Calculated properties

Formula	Symmetry	Case	Theory	Remark	Result
Ta2ZrN3(10-10) surface	P-62m	4.6 Å film	PET-OMAD-S (machine-learned potential)	-	E_surf 3.0 J/m²
ordered Sn0.75Si0.25O2	R-3	neutral O monovacancy (next to 3 Sn), 24-atom cell	WC	-	computed largest energy gap near the Fermi level 1.060 eV; computed E_LUMO − E_HOMO 1.060 eV
Si7C	P-4m2	-	LAK	-	electronic density of states near the Fermi level (within about 0.4 eV) 0.028 states/eV per atom
InGaAl4N6	P3m1	neutral N monovacancy (site 2 of 6), 36-atom cell, from the pure elements	PET-OMat-S (machine-learned potential)	-	defect formation energy 4.6 eV
GaAl2NAs2	Imm2	-	PET-OMAD-S (machine-learned potential)	without LO-TO splitting	maximum zone-center phonon frequency (no LO-TO splitting) 687 cm^-1
HfWO5	Pmma	neutral Hf monovacancy, 28-atom cell	PBEsol	-	cell spin magnetic moment 4 μ_B
Mo2S3Se	P3m1	neutral S vacancy (site 2 of 3), 24-atom cell, from the pure elements	PET-MAD-S 1.6+D3(BJ) (machine-learned potential)	-	defect formation energy 3.2 eV
ordered In0.5Ga0.5AlO3	Cm	Cd dopant on an In site, 25% Cd	PBE	-	computed largest energy gap near the Fermi level 2.377 eV; computed E_LUMO − E_HOMO 0.000 eV
Co2ZrSi2	I4/mmm	-	PBE	doubtful: it includes the strain energy of another functional's geometry	formation enthalpy -0.8 eV atom⁻¹
Mn3Co2Ni7	P2/m	neutral Ni monovacancy (site 5 of 5), 24-atom cell	r2SCAN+rVV10	-	electronic density of states near the Fermi level (within about 0.4 eV) 0.709 states/eV per atom; spin polarization near EF -46.38 %; cell spin magnetic moment 38.15 μ_B; max. atomic spin moment ms 3.614 μ_B
Hf2TiS6	C2/m	two-dimensional (2D) nanosheet, 1 layer	r2SCAN+D3(BJ)	-	VBM depth below vacuum 6.5 eV
Mo4S3Se3Te2	Pm	neutral Te vacancy (site 1 of 2), 24-atom cell, from the pure elements	LDA	doubtful: it includes the strain energy of another functional's geometry	defect formation energy 2.3 eV